DFT results

With rigid-ion Morse (force field), we obtain for the (100) surface of ZnSnO3 (C2/m) (19.0 Å film) a γ$_{surf}$ of 1.03 J m⁻².
Calculations on Ti$_{4}$NbN$_{5}$ (C2/m) with GGA-PBE yield a DOS within ~0.4 eV of E$_{F}$ of 0.445 states/eV per atom.
Calculations on As incorporated on the Te sublattice (next to 2 Mo and 1 Re) in MoReS$_{2}$Te$_{2}$ (Imm2) (1 in 8) with GGA-PBE yield a length of lattice vector a of 7.101 Å, a lattice constant b of 7.376 Å, a cell parameter along the c axis of 10.18 Å, an average distance from the dopant site to its 3 nearest neighbors of 2.671 Å and a relative change in mean atomic volume of -0.805 %.
Calculations on C incorporated on the B sublattice in CrB-type NbB (1 in 14) with GGA-PBE yield a DOS within ~0.4 eV of E$_{F}$ of 0.257 states/eV per atom.
With SevenNet-0 (machine-learned potential), we obtain for the (100) surface of Li4Mg (C2/m) (13.7 Å film) a γ$_{surf}$ of 0.36 J m⁻².
Calculations on a thin (010)-oriented layer of InGaAlAs$_{3}$ (about 10 Å thick ({100} on the underlying tetragonal axes), with P for the outermost As) with HSE06@PBE yield a calculated energy gap of 1.45 eV.
With PW91, we obtain for Cd incorporated on the In sublattice in InGa$_{2}$AlO$_{6}$ (R3) (1 in 4) a calculated maximum gap around the Fermi energy of 2.539 eV and a calculated energy gap between occupied and unoccupied states of 0.000 eV.
With GGA-PBE, we obtain for neutral Al on the Ga site in In$_{2}$GaAlN$_{4}$ (I$\bar{4}$) (32-atom cell, from the pure elements) a formation enthalpy of -1.82 eV.